First-principles data

Within r2SCAN, AgBa6Zn5 (No. 65) is found to have an ε′(633 nm) of -1.2 and an imaginary part of the relative permittivity at 633 nm of 9.7.